Q: What does PBE give for a tin-on-arsenic substitution (next to 6 Zr) in ordered Hf0.5Zr0.5As (space group P-6m2, #187) (1 in 16)?
A: The substitution energy E_sub is 1.6 eV.

Task: estimate the PBEsol result for ordered Ga0.4Al0.6 (space group Immm, #71).
Answer: electronic density of states near the Fermi level (within about 0.4 eV) 0.397 states/eV per atom

Task: estimate the PBE result for the (100) surface of PdNiSi2 (space group Pmn21) (3.4 Å film).
Answer: work function φ 4.7 eV

Q: What does r2SCAN give for an indium-on-germanium substitution (site 2 of 3) in ordered Sn0.5Ge1.5SiN4 (space group Pm, #6) (1 in 6)?
A: The cell length a is 8.108 Å, the b is 3.102 Å, the c-axis length is 8.186 Å, the average bond length at the dopant site (4 nearest neighbors) is 2.028 Å and the lattice volume change on a per-atom basis is 3.296 %.

Task: estimate the PBE+SOC result for bcc Au.
Answer: mean magnitude of the group velocity on the Fermi surface 13.33 10⁵ m/s

Task: estimate the HSE06 result for the NiAs-type CrTe(11-20) surface (space group P63/mmc, #194) (4.0 Å film) (remark: doubtful: this k-mesh is coarse for a metal).
Answer: work function φ 4.5 eV

Q: What does SevenNet-0 (machine-learned potential) give for the (010) surface of ScTaO4 (space group C2/c) (10.8 Å film)?
A: The surface energy per unit area is 0.8 J/m2.

Task: estimate the r2SCAN result for NiCuAlIn (space group I4/mmm) (remark: doubtful: it includes the strain energy of another functional's geometry).
Answer: E_form -0.2 eV atom⁻¹

Task: estimate the WC result for the rutile MnF2(001) surface (9.9 Å film) (remark: not the ground state).
Answer: magnetic moment 1.7 μB/atom

Q: What does LDA give for a neutral vacant cesium site in vacancy-ordered double perovskite Cs2PtCl6 (36-atom cell) (remark: doubtful: the moment doesn't fit the electron count, so bands are partly filled on this k-mesh)?
A: The total spin moment ms of the cell is 0.652 μB and the maximum spin magnetic moment on a single atom is 0.063 μB.

Task: estimate the PBEsol result for a nitrogen-on-oxygen substitution (next to 1 I) in ordered RbO3I0.5Br0.5 (space group R3m, #160) (16.7% N).
Answer: total spin moment ms of the cell 1 μB and maximum spin magnetic moment on a single atom 0.583 μB

Q: What does WC give for TaC (space group F-43m, #216)?
A: The electronic density of states near the Fermi level (within about 0.2 eV) is 0.362 states/eV per atom and the mean magnitude of the group velocity on the Fermi surface is 6.924 10⁵ m/s.